Simulation summary

PBEsol+DMFT predicts that CoTi2S4 [C2/m] has a largest local d moment surviving at long times in the paramagnet of 0.626 μB, a max. d-shell μ_inst of 1.535 μB and a ratio of the quasiparticle effective mass to the band mass of 1.753. r2SCAN meta-GGA gives a neutral C vacancy in Ta2RhC [R-3m] (28-atom cell, from the pure elements) a formation enthalpy of 2.6 eV. DFT (PBEsol) gives a neutral H interstitial in Fr2CuF6 [Fm-3m] (supercell size: 36 atoms) (remark: doubtful: the cell isn't fully relaxed) a DOS within ~0.4 eV of EF of 0.332 states/eV per atom, a spin polarization near EF of 48.38 %, a total spin magnetic moment of the cell of 3.333 μB and a maximum spin magnetic moment on a single atom of 0.522 μB. DFT (PBEsol) predicts that the (10-10) surface of YZn2Ga [P63/mmc] (11.1 Å film) has a surface formation energy of 1.4 J/m^2.